{"formula": "GeInO3", "sg": "P-31m, no. 162", "xc": "r2SCAN", "volume [Å³/atom]": 15}
{"formula": "Cl6SnTi", "sg": "Fm-3m, no. 225", "xc": "r2SCAN", "volume [Å³/atom]": 34}